Task: estimate the r2SCAN+rVV10 result for the reaction Zr* + NH3(g) → Zr(NH3)* at a top Zr atom (originally bonded to 6 F) on ZrF<sub>4</sub> (β polymorph), (-111) surface (cell area 1.80 nm²) (remark: not checked against measurements; a state may be metastable).
Answer: reaction energy of the ligand's uptake -1.26 eV